{"formula": "P3SiW", "sg": "P-3m1", "xc": "r²SCAN", "E_form [eV atom⁻¹]": -0.3}
{"formula": "Al6Mo3Si4", "sg": "P63/mmc", "xc": "r²SCAN", "bulk modulus B [GPa]": 138}